4-atom In cluster on bare Ti-terminated TiN(111), not reacted with the substrate
functional: r2SCAN+rVV10
remark: this method missed its lab check; a larger cell may hold a lower, longer shape; the slab's magnetism may be an artefact
energy of the heaped or upright form less the flat-lying form: 1.04 eV